DFT results

Crystal & System & Theory & Remark & E_seg, energy with the dopant at the segregated site minus that with it at the film center [eV per Mg] \\
\hline
isolated slab with 6 metal-atom layers built from bulk ferroelectric Pca21 Hf0.5Zr0.5O2 in the (100) orientation & polar axis c, Hf and Zr in alternating planes, 1×2 cell, bare, doped with 1 Mg for Hf and 1 O vacancy per 51 Å² cell, dopants in the second cation layer at the face with the lower vacuum level before doping & one-shot HSE06 on r²SCAN+rVV10 orbitals and geometries & the same calculation in r2SCAN+rVV10 missed its lab check; the doped film is only metastable with the dopants in the middle; includes a rearrangement of a face with the dopants in the middle & -0.718 \\
free-standing HfO2 slab (parent phase: monoclinic P21/c, orientation: (001), cation layers: 6) & unpassivated slab, 2×1 in-plane supercell, 1 Mg in place of Hf and 1 missing O per 53 Å², dopants in the second cation plane & r²SCAN on r²SCAN+rVV10 geometries & the same calculation in r2SCAN+rVV10 missed its lab check & -0.943 \\
a free-standing (001) film of 6 cation layers cut from monoclinic (P21/c) ZrO2 & 2×1 cell, bare, doped with 1 Mg for Zr and 1 O vacancy per 54 Å² cell, dopants in the outermost cation layer & LDA on r²SCAN+rVV10 geometries & the same calculation in r2SCAN+rVV10 missed its lab check; the doped film is only metastable with the dopants in the middle & -1.397 \\